DFT results

Task: estimate the DFT (PBEsol) result for In2GaN3 [Imm2, No. 44].
Answer: isotropic shear modulus μ (Hill approximation) 65.68 GPa, VRH Young's modulus 171.9 GPa, Poisson's ratio (Voigt–Reuss–Hill average) 0.308, calculated Vickers hardness (empirical relation) 9.918 GPa, polycrystalline longitudinal sound velocity 5.929 km/s and polycrystalline transverse sound velocity 3.120 km/s

Q: What does DFT (PBEsol) give for CsGeClI2 [P4/mmm, No. 123]?
A: The isotropic shear modulus μ (Hill approximation) is 13.92 GPa, the VRH Young's modulus is 35.11 GPa, the second-order elastic constant C11 is 54.78 GPa, the second-order elastic constant C12 is 5.10 GPa and the second-order elastic constant C13 is 11.23 GPa.

Q: What does MACE-MPA-0 (machine-learned potential) give for TaNb2P3 [P-3m1, No. 164]?
A: The isotropic shear modulus μ (Hill approximation) is 82.14 GPa, the VRH Young's modulus is 210.0 GPa, the second-order elastic constant C11 is 255.2 GPa, the second-order elastic constant C12 is 77.13 GPa, the second-order elastic constant C13 is 131.9 GPa and the second-order elastic constant C33 is 233.4 GPa.

Q: What does MACE-MPA-0 (machine-learned potential) give for BaSrZrRuO6 [Pmmm]?
A: The isotropic shear modulus μ (Hill approximation) is 67.54 GPa, the VRH Young's modulus is 177.3 GPa, the Poisson's ratio (Voigt–Reuss–Hill average) is 0.313, the polycrystalline longitudinal sound velocity is 6.402 km/s, the polycrystalline transverse sound velocity is 3.342 km/s and the elastic Debye temperature θD is 460.9 K.

Task: estimate the SevenNet-l3i5 (machine-learned potential) result for B2 RuSc [Pm-3m, No. 221].
Answer: isotropic shear modulus μ (Hill approximation) 41.64 GPa, VRH Young's modulus 113.8 GPa, second-order elastic constant C11 225.6 GPa, second-order elastic constant C12 99.60 GPa, second-order elastic constant C44 31.38 GPa and Poisson's ratio (Voigt–Reuss–Hill average) 0.366
When it is measured, the Young's modulus is 155 GPa (B2).

Task: estimate the PET-OMat-S (machine-learned potential) result for PtTl2 [I4/mcm, No. 140].
Answer: isotropic shear modulus μ (Hill approximation) 17.63 GPa, VRH Young's modulus 47.93 GPa, second-order elastic constant C11 88.07 GPa, second-order elastic constant C12 48.62 GPa, second-order elastic constant C13 30.74 GPa and second-order elastic constant C33 115.0 GPa

Q: What does DFT (PBEsol) give for LaY2N3 [P-3m1, No. 164]?
A: The isotropic shear modulus μ (Hill approximation) is 103.2 GPa, the VRH Young's modulus is 253.4 GPa, the second-order elastic constant C11 is 283.0 GPa, the second-order elastic constant C12 is 83.88 GPa, the second-order elastic constant C13 is 89.56 GPa and the second-order elastic constant C33 is 306.4 GPa.

Q: What does PET-OMat-S (machine-learned potential) give for Hf2TiVN4 [P4mm, No. 99]?
A: The isotropic shear modulus μ (Hill approximation) is 133.5 GPa, the VRH Young's modulus is 339.2 GPa, the second-order elastic constant C11 is 447.7 GPa, the second-order elastic constant C12 is 206.1 GPa, the second-order elastic constant C13 is 113.1 GPa and the second-order elastic constant C33 is 461.1 GPa.